Computed values

Within r2SCAN-D4//ωB97X-D3(BJ), the gas-phase dissociation ReO2Me → Re(O)Me + O (remark: not checked against measurements) is found to have a bond dissociation energy (BDE) at 0 K of 7.10 eV.

The reaction O-H* + Ru(tmm)(CO)3 → O-Ru(CO)3(tmm·H)* (Ru(tmm)(CO)3 = tricarbonyl(trimethylenemethane)ruthenium) on β-Si3N4(0001) with mixed OH/NH termination (6.0 and 6.0 groups per nm², respectively) (cell footprint 1.50 nm²) was studied in ωB97M-V//r2SCAN+rVV10 (remark: r2SCAN+rVV10 missed its lab check on barriers; a lower path may exist; the slab has a lower form), where its activation energy from the adsorbed state equals 1.54 eV and its transition-state energy relative to the separated reactants equals 0.83 eV.

Within r2SCAN-D4//ωB97X-D3(BJ), the gas-phase abstraction pathway from MoBr4 + CH3 to MoBr3 + CH3Br (remark: the same calculation in ωB97M-V missed its lab check on activation energies; the saddle lies below the separated products) is found to have a H(TS) − H(separated reactants) at 298 K on the quartet path of 11.4 kJ/mol.

Within ωB97X-D3(BJ), the gas-phase abstraction Co(tmeda)Cl2 + CH3 → Co(tmeda)Cl + CH3Cl (tmeda: tetramethylethylenediamine) is found to have an entropy of reaction at 298 K and 1 bar of 17.8 J/(mol K) and a zero-point energy difference (products minus reactants) of 14.4 kJ/mol.

the electron-induced loss of a singly charged oxygen cation from gas-phase ReO(OH) leaving neutral Re(OH) and 2 free electrons was studied in CCSD(T)//ωB97X-D3(BJ) (remark: not checked against measurements; some of this molecule's thresholds have a large triples correction), where its thermodynamic threshold (T = 0 K) equals 20.18 eV.

the TiSi(210) surface reaction CCHCHCHCHC* → CCHCHCHCC* + H* (Si-terminated slab, cell edges b < c < a) was studied in harmonic transition-state theory on rev-vdW-DF2 (remark: this method missed its lab check on barriers), where its log10 k_fwd (s⁻¹) at 200 °C equals 0.8, its log10 k_fwd (s⁻¹) at 300 °C equals 3.0, its log10 k_fwd (s⁻¹) at 400 °C equals 4.6 and its log10 of the reverse rate constant in s⁻¹ at 300 °C, per site at unit coverages equals 6.2.

Within optB88-vdW//rev-vdW-DF2, CH3CH2C(O)CHCCHC* → CH3CH2C(O)CHCCC* + H* on Ir(211) (remark: the same calculation in rev-vdW-DF2 missed its lab check) is found to have an activation energy from the adsorbed reactant of 1.02 eV.

A Zn atom (bonded to 3 O; 3.69 Å from the defect) at interstitial H (charge -1; as a hydroxyl; nearest metals Ga at 2.3 Å, Zn at 2.4 Å, In at 2.6 Å, Zn at 2.9 Å and In at 3.0 Å) in low-density amorphous InGaZnO4 (4.75 g/cm³) was studied in HSE06 on r2SCAN geometries (remark: such values missed their lab check; a learned potential made the glass; metals trap two of the electrons, and in HSE06 such forms are almost never as stable as charge +1), where its ⁶⁷Zn NQCC (C_Q) equals 49.6 MHz.

The reaction MoF6 → MoF5* + F* (opening one of the surface's Si-O bonds) on methylated a-SiO2 representing SiOCH, with surface densities of 2.8 nm⁻² for Si-CH3 and 1.4 nm⁻² for OH (cell footprint 1.45 nm²) was studied in r2SCAN+rVV10 (remark: one patch of a glass that a learned potential made; the slab may have a lower form), where its transition-state Bader charge of the reacting O atom equals -1.56 e, its transition-state Bader charge of the reacting Si atom equals 3.35 e, its transition-state Bader charge of the reacting Mo atom equals 3.18 e and its transition-state Bader charge of the reacting F atom equals -0.71 e.

Within rev-vdW-DF2, the decomposition of chemisorbed or physisorbed SiCl3I to surface-bound SiCl3 and I on Ni/Si-terminated NiSi(111) is found to have a Si-I bond length in the transition state (breaking bond) of 2.65 Å, a magnitude of the TS imaginary frequency with the slab atoms held fixed of 100 cm⁻¹, a net adsorbate charge at the transition state from Bader analysis of -0.12 e and a ΔE_ZPE‡ for the forward reaction of -0.02 eV.

the gas-phase reaction Si(NHtBu)(NMe2)3 → Si(NMe2)3 + NHtBu was studied in a collision-limit estimate on CCSD(T)//PBE0-D3(BJ) (remark: not checked against measurements), where its log10 k∞ (s⁻¹), upper bound, 200 °C equals -26.9, its log10 k∞ (s⁻¹), upper bound, 300 °C equals -18.5 and its log10 k∞ (s⁻¹), upper bound, 400 °C equals -12.5.

Within PBEsol ΔSCF on r2SCAN+rVV10 geometries, a C atom (in C2H6N; bonded to 3 H and N; one of 2 alike) of reacted Sn(NMe2)4 (split into C6H18N3Sn (on Si) and C2H6N (on Si)) on Si(100)-(2×1), with one H on each dimer atom (coverage 0.85 per nm²) (remark: not checked against measurements; other products may be lower) is found to have a C 1s core-level shift (CLS) referenced to C with 3 H and one N as bonded neighbors in the isolated Sn(NMe2)4 molecule of -1.23 eV.